DFT results

r2SCAN meta-GGA predicts that orthorhombic vanadium molybdenum silicide V5Mo5Si6 in Amm2 has a V-3d N(EF) per eV per V atom of 1.07, a Mo-4d N(EF) per eV per Mo atom of 0.98 and a Si-3p N(EF) per eV per Si atom of 0.084.